1. isolated slab with 6 metal-atom layers built from bulk P42/nmc ZrO2 in the (101) orientation, Nb/N codoped, 1 Nb for Zr and 1 N for O per 45 Å² cell, first cation layer, clean, hkl relative to a 3.6 Å × 3.6 Å × 5.2 Å cell: one-shot HSE06 on r2SCAN+rVV10 orbitals and geometries (remark: not checked against measurements) niobium dissolution energy (monoclinic NbON in, monoclinic ZrO2 out) 0.296 eV per Nb
2. an N dangling bond (backed by two Si) with O in place of the N near the interface of Si2N2O on Si(001), 3.2 Å into the amorphous Si2N2O from interface 2: HISS (remark: one site in one model; shallow levels aren't counted) stable defect charge state q from VBM to CBM of Si 0.00 e
3. monoclinic HfO2, Sc_Hf–V_O pair, charge +1, on the O site with 3 Hf at 2.04 to 2.14 Å, atom: O with 2 Hf at 2.00 to 2.10 Å and 1 Sc at 2.14 Å, 2.1 Å from the defect: HSE06 ΔSCF on r2SCAN geometries (remark: such values missed their lab check) O 1s core-level shift relative to the same site in the perfect crystal 0.21 eV, O 1s core-level shift with respect to the site-averaged pristine bulk value -0.05 eV
4. hydroxylated α-cristobalite SiO2(101) (single silanols, 4.9 OH/nm²), reaction O-SiHMe2* + NH3 → O-SiMe2(NH2)* + H2 (co-reactant's ligand exchange; following O-H* + SiH2Me2 → O-SiHMe2* + H2; the grafted Si is bonded to one O of the surface), cell area 1.63 nm²: r2SCAN+rVV10 (remark: this method missed its lab check on barriers) activation energy from the adsorbed state 1.42 eV, ΔE_TS (vs. separated reactants) 0.64 eV, reverse barrier height measured from the adsorbed product state 1.65 eV
5. alpha-quartz GeO2, Al_Ge–Y_Ge pair, charge -1, spin 1/2, about C1 symmetry, nucleus: Y with 4 O at 2.07 to 2.22 Å, part of the defect, 2.22 Å from the atom with the most spin: r2SCAN on HSE06 geometries integrated spin magnetization in the atom's Voronoi volume -0.004 electrons
6. amorphous InGaO_x (In/Ga = 1/2), O atom (bonded to 2 In and 2 Ga; 2.40 Å from the defect) at an O vacancy with one H 2.7 Å away (charge -1; as H on metal; the missing O was bonded to 1 In and 2 Ga; the metals nearest to the vacant site are Ga at 0.8 Å, In at 2.3 Å, Ga at 2.8 Å, Ga at 3.2 Å and Ga at 3.5 Å): LAK on r2SCAN geometries (remark: such values missed their lab check; a learned potential made the glass; metals trap two of the electrons, and in HSE06 such forms are almost never as stable as charge +1) ¹⁷O QCC (C_Q) 2.35 MHz
7. RuAl (space group Pm-3m), Ti-O pair (Ti on Al's site and interstitial O), CsCl type structure, 108-site supercell, 3.43 Å apart, sharing no host neighbours, O beside 2 Al and 2 Ru: DFT (r2SCAN) (remark: not checked against measurements) binding energy (positive for attraction) -0.065 eV
8. 4H-CSi, C_Si–Cl_C pair, C_h–Si_k site pair, total magnetization 1 μ_B (q = 0) and 0 μ_B (q = -1): hybrid DFT (HSE06) (remark: the same atoms are lower as another defect; depends on the cell's size; such values missed their lab check) emission linewidth at 0 K for hole capture by the -1 charge state 0.48 eV
9. alpha-Al2O3 (space group R-3c), Pt on Al's site, net spin 1 μB at charge 0 and 2 μB at charge -1: hybrid DFT (HSE06) (remark: from an extrapolated curve; such barriers missed their lab check, and real ones can be far lower) classical hole capture barrier at charge -1 from the configuration coordinate diagram 1.55 eV
10. W diffusion along the coincident-site Rh(111)/TaN(0001) heterointerface (Ta-terminated, WC-type TaN), 16:13 supercell match, relative rotation 13.9°, with the strain (1.5% and 1.5%) applied to TaN: RPBE (remark: the same calculation in r2SCAN missed its lab check; an idealized interface) substitutional W energy relative to the most stable W site there 0.00 eV
11. Ti2N (space group P42/mnm), dissolved Nb, rich limits set by the pure elements or spontaneous vacancies, ignoring other compounds: DFT (r2SCAN) (remark: this method missed its lab check) equilibrium activation energy for diffusion by the Ti vacancy mechanism, relative to its most stable site (Ti-rich limit) 6.56 eV, Q (V_Ti mechanism, equilibrium, N-rich, from the most stable site) 4.36 eV
12. clean rutile TiO2(110) slab, ordered monolayer of the carboxylic acid C9H18O2 (R-COOH → RCOO* + H*, R = octyl, H* on a surface anion): BEEF-vdW on rev-vdW-DF2 geometries (remark: not checked against measurements; sensitive to the slab's thickness; a small difference, which magnifies errors) reaction energy ΔE_r per molecule inserted into the monolayer (from 2.61 to 3.49 molecules/nm², negative if downhill) -1.6 eV
13. 2H-AlN, Al_i center, spin magnetic moments of 1 and 0 μB in charge states 0 and -1, respectively, metastable in charge state -1: HISS (remark: such values missed their lab check) emission linewidth at 0 K for hole capture by the -1 charge state 0.56 eV
14. cubic Y2O3 (space group Ia-3), Ge on Y's site next to N on O's site, in its lowest form at each charge: hybrid DFT (HSE06) (remark: the supercell may bias an open shell's anisotropy; not checked against measurements) thermodynamic transition level ε(+1/0) relative to the valence band maximum at a hydrostatic volumetric strain of -1.5% 2.082 eV, thermodynamic transition level ε(+1/0) relative to the valence band maximum at a hydrostatic volumetric strain of +1.5% 2.114 eV, ε(+1/0) − E_VBM at -2% (001) biaxial strain, lowest-energy orientation 2.093 eV, ε(+1/0) − E_VBM at +2% (001) biaxial strain, lowest-energy orientation 2.043 eV, (+1/0) charge transition level above the VBM at -1% strain under uniaxial stress along [110], most favorable defect orientation 2.109 eV, (+1/0) charge transition level above the VBM at +1% strain under uniaxial stress along [110], most favorable defect orientation 2.081 eV
15. oxidation of the Si–Ge bond in the SiGe cluster model Si(OH)F2-GeH3 by H2O2 in aqueous solution, reactants plus 3 explicit H2O, etchant conc. 1 M, multistep oxidative route: ωB97M-V/C-PCM//B3LYP-D4 (remark: this method missed its lab check; ωB97M-V's barriers for Ge and SiGe are far above those from measured etch rates) largest free energy barrier at 25 °C measured from the reactants or any preceding minimum 75.2 kJ/mol, lg(k/s⁻¹) per bond from Eyring theory at 25 °C and c(etchant) = 1 mol/L -0.4
16. zircon-type HfO4Si, P_Si–V_Si pair, charge 0, spin 1/2, about C1 symmetry, nucleus: Si with 4 O at 1.62 to 1.63 Å, 2.9 Å from the atom with the most spin: hybrid DFT (HSE06) integrated spin magnetization in the atom's Voronoi volume 0.000 electrons